Simulation summary

Within HSE06 on r²SCAN geometries, an In atom (neighbours O at 2.11, 2.12, 2.13 and 2.23 Å; nearest metal Ga at 3.09 Å; 1.96 Å from the defect) with the most spin in its sphere at an O vacancy (charge +1; the missing O was bonded to 1 In, 2 Ga and 1 Zn; nearest metals In at 2.0 Å, Ga at 2.0 Å, Zn at 2.5 Å, Ga at 2.5 Å and Ga at 3.5 Å) in amorphous oxide with a metal composition of In:Ga:Zn = 3:2:1 (remark: not checked against measurements; a learned potential made the glass; this method's Ga and In couplings were 30 to 70% too small in two measured radicals; the isotropic part lacks core polarization; this form is never the stable one in HSE06) is found to have a ¹¹⁵In isotropic hyperfine coupling constant of 1774 MHz, a ¹¹⁵In hyperfine interaction along the principal axis of weakest coupling of 1689 MHz, an A_mid(¹¹⁵In) (hyperfine principal value of intermediate magnitude) of 1691 MHz and a largest-magnitude principal value of the ¹¹⁵In hyperfine tensor of 1943 MHz.
SnO2 (space group P42/mnm) with 2.08% of the Sn atoms replaced by Sb (5.7×10²⁰ cm⁻³) (periodic array of neutral dopants, at the undoped r2SCAN lattice, no spin-orbit coupling) was studied in r2SCAN meta-GGA (remark: the same calculation in HSE06 missed its lab check), where its theoretical bandgap shift upon doping, measured between the host-like band edges equals -0.077 eV.
Within r²SCAN-D4//ωB97X-D3(BJ), the gas-phase dissociation BCl2(OPh) → BCl2 + OPh (remark: not checked against measurements) is found to have a BDE at 0 K of 4.58 eV.
Within r2SCAN meta-GGA, an In atom (neighbours O at 2.08, 2.14, 2.21, 2.26 and 2.28 Å; H at 1.89 Å; nearest metal Zn at 3.02 Å; 1.89 Å from the defect) at an O vacancy holding two H (charge 0; as two H on metals; the missing O was bonded to 3 In and 1 Zn; nearest metals Zn at 1.9 Å, In at 2.2 Å, In at 2.2 Å, In at 2.3 Å and Zn at 3.0 Å) in amorphous InGaZnO4 (remark: such values missed their lab check, which had only other elements; a learned potential made the glass) is found to have a C_Q (e²qQ/h) of ¹¹⁵In of 219 MHz and a quadrupolar asymmetry of 0.07.
Within BEEF-vdW on rev-vdW-DF2 geometries, an ordered monolayer of the thiol C12H26S (R-SH → RS* + ½ H2, R = dodecyl) on clean Cu(111) single-crystal surface (5.21 molecules per nm², 2 per cell) (remark: this kind of calculation missed its lab check; without the metal adatoms that real thiolates bind; such changes were mostly too negative) is found to have a WF shift vs. uncoated substrate of -1.27 eV.
L1₁-ordered CuPt ((0001) top surface, current along [11-20], single crystal with fully diffuse surfaces) was studied in r²SCAN + a Boltzmann size-effect model (remark: not checked against measurements; its bulk resistivity comes from a calculation that missed its lab check), where its resistivity at 295 K for a film thickness of 5 nm equals 4.88 micro-ohm cm, its resistivity at 295 K for a film thickness of 10 nm equals 4.10 micro-ohm cm and its resistivity at 295 K for a film thickness of 20 nm equals 3.62 micro-ohm cm.
the gas-phase reaction CoCp(CO)2 + Si(OH)(NH2)3 → Co(OSi(NH2)3)(CO)2 + CpH (second reactant: a molecular model of a silanol on nitride; surface modeled: silicon nitride) was studied in transition-state theory with Eckart tunneling on ωB97M-V//ωB97X-D3(BJ) (remark: not checked against measurements; another of the model's groups binds in the highest saddle, which may lie too low; needs a change of spin, so may be far slower), where its log10 k (k in cm³ molecule⁻¹ s⁻¹, 100 °C, triplet path, high-pressure limit) equals -25.3, its log10 k (k in cm³ molecule⁻¹ s⁻¹, 200 °C, triplet path, high-pressure limit) equals -23.2, its log10 k (k in cm³ molecule⁻¹ s⁻¹, 300 °C, triplet path, high-pressure limit) equals -21.7 and its log10 k (k in cm³ molecule⁻¹ s⁻¹, 400 °C, triplet path, high-pressure limit) equals -20.7.
Within HSE06 on r²SCAN geometries, an O atom (bonded to 1 In, 2 Ga and 1 Zn at 1.93 to 2.24 Å) in amorphous In-Ga-Zn oxide (In:Ga:Zn = 1:3:2) (defect-free, quenched sample 3) (remark: such values missed their lab check; a learned potential made the glass; the sign means little, as η is near 1) is found to have a nuclear quadrupole coupling constant C_Q of ¹⁷O of -2.61 MHz.
Within PBE0-D3(BJ), gaseous ReF2 is found to have a dipole moment of 0.00 D, a HOMO energy, E_HOMO of -7.11 eV, a theoretical HOMO-LUMO energy gap of 3.63 eV, a vibrational zero-point energy of 9.0 kJ/mol, a standard molar entropy at 298 K of 284 J/(mol K) and a harmonic frequency of the strongest IR band of 624 1/cm.
A substitutional Au dopant in diamond (C) (in its lowest form at each charge) was studied in HSE06 hybrid DFT (remark: the spin is unsure), where its ΔV_rel (q = +1, EF = EV) equals 14.7 Å3, its trace of the relaxation volume tensor for q = +1, EF at the CBM equals 15.6 Å3, its dΔE_f/dε for (001) in-plane biaxial strain (positive in tension), q = +1, εF = 0 at the VBM equals -762 meV/%, its rate of change of the formation energy with uniaxial-stress tensile strain along [110], q = +1, Fermi energy at the valence band edge, lowest value over orientations equals -425 meV/% and its strain coefficient of the formation energy (tension positive) for uniaxial loading along [110] with free lateral relaxation, most positive over orientations, charge +1, Fermi level at EV equals -329 meV/%.
Within LAK on r²SCAN geometries, an O atom (bonded to 2 In and 1 Ga; 2.68 Å from the defect) at interstitial H (charge -1; as H on metal; nearest metals In at 1.8 Å, In at 2.2 Å, Ga at 2.3 Å, In at 2.6 Å and Ga at 3.5 Å) in a-InGaO (In:Ga = 2:1) (remark: such values missed their lab check; a learned potential made the glass; usually not the lowest form at this charge) is found to have a nuclear quadrupole coupling constant C_Q of ¹⁷O of 5.34 MHz.
Within r2SCAN meta-GGA, an O atom (bonded to 2 In and 1 Ga; 2.73 Å from the defect) at interstitial H (charge +1; as a hydroxyl; nearest metals Ga at 2.4 Å, In at 2.5 Å, Zn at 2.6 Å, In at 2.6 Å and Zn at 3.0 Å) in amorphous oxide with a metal composition of In:Ga:Zn = 2:1:1 (remark: not checked against measurements; a learned potential made the glass; without the cell's charged background, about 0.2 eV higher per unit of positive charge; with the core hole its sign may differ) is found to have an O 1s XPS binding energy shift (initial-state approximation) referenced to the mean of all O sites in the defect-free film of -0.22 eV and an O 1s binding energy shift without final-state effects, relative to the same atom in the absence of the defect of -0.05 eV.
Within PBEsol on rescaled r²SCAN geometries, a free-standing 0.31 nm thick (010) film of RhSi [Pnma] (2 atomic layers) (remark: this method missed its lab check on elements' work functions) is found to have a Φ of 4.93 eV.
Al-doped monoclinic ZrO2 (P21/c) with Al on 6.25% of cation sites and charge-compensating vacancies on 1.56% of O sites (stress-free, one quasi-random Zr30Al2O63 cell) was studied in r²SCAN+rVV10, where its CN_eff(Al) equals 5.2, its mean bond distance of Al to its bonded neighbours equals 1.921 Å, its CN_eff(Zr) equals 6.5, its mean bond distance of Zr to its bonded neighbours equals 2.132 Å, its CN_eff(O) equals 3.3 and its mean bond distance of O to its bonded neighbours equals 2.118 Å.
An In atom (bonded to 5 O at 2.04 to 2.30 Å) in amorphous In-Ga-Zn oxide (In:Ga:Zn = 2:2:1) (defect-free, quenched sample 5) was studied in r²SCAN with semicore states (remark: such values missed their lab check, which had only other elements; a learned potential made the glass), where its C_Q (e²qQ/h) of ¹¹⁵In equals -147 MHz.
Within transition-state theory on rev-vdW-DF2//r²SCAN+rVV10, the reaction O-H* + Ru(PhEt)(Et-chd) → O-Ru(PhEt)(Et-chd·H)* (Ru(PhEt)(Et-chd) = (1-ethyl-1,4-cyclohexadiene)(ethylbenzene)ruthenium) at a full inhibitor layer of bis(dimethylamino)dimethylsilane (bound by SiMe2(NMe2)2 + H* → SiC4H12N* + C2H7N; 2.1 per nm²) on amorphous SiO2 with 4.1 OH per nm² (1.45 nm² cell, gas at 10 Pa) (remark: not checked against measurements; a structure isn't fully relaxed; from a constrained structure, not a true saddle; includes a rearrangement of the surface; one patch of a glass that a learned potential made; the final products' energy is unknown; the slab has a lower form; with estimated vibrations) is found to have a lg(r_net / s⁻¹) per site, competing pathways excluded, T = 150 °C of -43.2, a lg(r_net / s⁻¹) per site, competing pathways excluded, T = 250 °C of -35.3 and a lg(r_net / s⁻¹) per site, competing pathways excluded, T = 350 °C of -30.0.
Within a mean-field microkinetic model on r²SCAN+rVV10//rev-vdW-DF2 (worse than guessing on published processes), thermal ALD of Mo on Mo(110) from Mo(PhMe)2, then O2, then H2 (doses: 10 Pa for 2 s then 100 Pa for 10 s then 100 Pa for 10 s, with 5 s purges) (remark: this model missed its lab check; depends on steps whose barriers are unknown; the model has no sink for the precursor's carbon, so any that stays limits growth; saturation is unsure, as dense layers rebuild the surface) is found to have a lower limit of the ALD temperature window (scanned from 50 to 400 °C) of 400 °C.
Within HSE06 at r²SCAN's lattice, a vacancy of Al next to interstitial H in wurtzite AlN [P63mc] (charge -2, Cs symmetry, local vibrational mode: the 3rd highest of 3, a bend or wag of H across its bond to N) is found to have a harmonic wavenumber of 998 1/cm.
Mn at the Ga position in monoclinic Ga2O3 (on the Ga site with 6 O neighbours at a mean 2.00 Å, net spin 4 μB at charge 0 and 5 μB at charge -1) was studied in r2SCAN meta-GGA (remark: the host also self-traps holes; from an extrapolated curve; such barriers missed their lab check, and real ones can be far lower), where its classical barrier to hole trapping by the defect in charge state -1, from configuration-coordinate curves equals 0.58 eV and its Marcus barrier for valence-band hole capture by the -1 charge state equals 0.61 eV.
Within r²SCAN+rVV10, HOAc on an otherwise adsorbate-free Al(111) facet (coverage 0.91 per nm², intact) is found to have a work function change upon adsorption of -0.35 eV.
Within CCSD(T)//ωB97X-D3(BJ), the O⁻ + SH⁺ ion-pair channel of gas-phase S(O)H under electron impact (remark: not checked against measurements) is found to have a minimum energy thermochemically required for the reaction at 0 K of 13.06 eV.
Within HSE06 + transition-state theory with a kT/h prefactor, O vacancy near the amorphous HfO2/amorphous SiO2 interface (1.5 Å into the amorphous SiO2 from interface 1, total charge +2, reaction: H in the O vacancy + H on a nearby anion → the vacancy + H2) (remark: one path at one site in one model; more than one step, with one saddle converged; the reactants have a lower arrangement; not checked against measurements) is found to have a log10 of the zero-point-energy-corrected forward reaction frequency in Hz (s⁻¹) at 125 °C of -0.4 and a log10 of the zero-point-energy-corrected forward reaction frequency in Hz (s⁻¹) at 400 °C of 5.2.
Within r²SCAN+rVV10, the reaction Si(OH)(OtBu)3 → C12H27O4Si* + H* (by O-H scission; Si(OH)(OtBu)3 = tris(tert-butoxy)(hydroxy)silane) on clean (0001) facet of Ru (1.01 nm² cell) (remark: this method missed its lab check on barriers; crowded by its periodic images) is found to have a barrier height measured from the adsorbed state of 0.45 eV and a transition-state energy relative to the separated reactants of -1.32 eV.
Within GGA-PBEsol, a Ta interstitial defect in Ge-I (in the lowest form on its migration path) (remark: the same calculation in r2SCAN missed its lab check) is found to have a one third of the trace of the isotropic elastic dipole tensor, Tr(P)/3, in the +2 charge state with the Fermi energy at the valence-band edge (positive if the defect expands the lattice) of 7.6 eV.
an adlayer of OH on Al-terminated Al3Ta(110) (1.4 nm² cell) was studied in rev-vdW-DF2 (remark: the surface itself rearranges; lies above a mixture of thinner and denser layers in rev-vdW-DF2), where its work function at a coverage of 15.1 per nm² equals 2.83 eV and its mean Bader partial charge summed over each adsorbate, at 15.1 adsorbates per square nanometer equals -0.88 e.
Within r²SCAN+rVV10, EtOH adsorbed on bare CoSi2(111), ending in a Si-Co-Si trilayer (coverage 0.91 per nm², intact) is found to have a deformation energy of the surface of 0.05 eV, a distortion energy of the adsorbate, E_dist,ads of 0.12 eV, an interaction energy between the distorted adsorbate and distorted surface of -1.05 eV and a nonlocal dispersion contribution to the adsorption energy of -0.27 eV.
the intermediate in the aqueous cleavage of the Si-O bond of Si(OH)3-OH by HF2⁻ (no further explicit waters, etchant at 1 mol/L, associative path; at this point: adduct) was studied in ωB97M-V/SMD//B3LYP-D4, where its bond order (Wiberg) of the Si–O linkage to the departing fragment equals 0.69, its IAO net charge q(Si) of the central atom equals 1.91 e, its leaving-oxygen IAO charge equals -0.94 e and its Wiberg bond index of the newly formed Si–F bond equals 0.47.
Within HISS, amorphous In-Zn-O (In:Zn = 5:1) containing one interstitial O2 molecule (at a site beside a void where it rests at charge 0 as a triplet O2 molecule, with O bonded to In at 2.64 Å, and O bonded to In at 2.47 Å) (remark: a learned potential made the glass; not checked against measurements, and a related check on crystals missed; one site in one model) is found to have a charge-state transition level (0/-) under the CBM of 1.11 eV.
Within RPBE, Ge on Ni's site in B2 NiAl [Pm-3m] (remark: not checked against measurements) is found to have an isotropic elastic dipole (positive for lattice expansion) of 7.7 eV.
LiNi2Sn [Fm-3m] (r2SCAN structure) was studied in r²SCAN + Boltzmann transport with a constant relaxation time (remark: this method missed its lab check on Hall coefficients for a constant mean free path; the lattice has imaginary phonons at 295 K in one or more functionals), where its weak-field ordinary Hall coefficient at 295 K equals 0.385 ×10⁻¹⁰ m³/C.
The removal of one surface atom as TiF4(g) on initially bare rutile TiO2(110), after adsorbing 3.5 HF per nm² (1.15 nm² cell) was studied in r²SCAN+rVV10 (remark: not checked against measurements; a rebuilt layer, which a real surface needn't reach; an upper bound; sensitive to the slab's thickness), where its energy of removal at the most favourable site found, using surface ligands where any are needed equals 5.23 eV.
Within r2SCAN meta-GGA, Ga at the In position paired with a F interstitial defect in cubic In2O3 (charge -1, on the In site with 6 O at 2.18 Å) (remark: such values missed their lab check) is found to have an initial-state O 1s core-level shift ΔEB with respect to the perfect crystal for the atom at 3.4 Å from the defect centre of -0.36 eV, an initial-state O 1s core-level shift ΔEB with respect to the perfect crystal for the atom at 3.7 Å from the defect centre of -0.82 eV, an initial-state ΔEB(O 1s), defective minus perfect crystal, for a single atom 4.0 Å from the defect centre (lower signed value of 2 site types there) of -0.85 eV, an initial-state ΔEB(O 1s) w.r.t. perfect crystal (one atom at r = 4.0 Å from defect center, higher-valued of 2 site types at this r) of -0.23 eV and an initial-state O 1s core-level shift ΔEB with respect to the perfect crystal for the atom at 4.5 Å from the defect centre of -0.41 eV.